Simulation summary

Sc2Hf2O7 (space group C2/m) / r2SCAN+D3(BJ)-ATM / lowest q = 0 optical phonon frequency ν_opt (minus sign if imaginary): 34.03 cm⁻¹ / average ε∞: 3.746 / direction-averaged n(0): 1.935
Zr2MgIn (space group Pmmm) / PET-OMAD-S (machine-learned potential) / bulk modulus B: 84 GPa
PbCd5S6 (space group R3), in the unit cell of PbCd5Se6 / SevenNet-0 (machine-learned potential) (remark: without LO-TO splitting) / maximum zone-center phonon frequency (no LO-TO splitting): 223 cm⁻¹
B2NP (space group R3m), +1.5% biaxial strain parallel to (0001), zero out-of-plane strain / PBEsol / E_strained − E_unstrained: 6.345 meV/atom / average in-plane stress (σxx + σyy)/2 (tensile > 0): 7.656 GPa